DFT results

Be at the Σ9 (114)[1-10] symmetric tilt grain boundary in bcc Mo, one solute atom per 0.84 nm² by DFT-r2SCAN (remark: not checked against measurements) → free-surface segregation energy from a substitutional site in bulk Mo (negative if bound) (solute at its most stable site on either fracture surface) -1.52 eV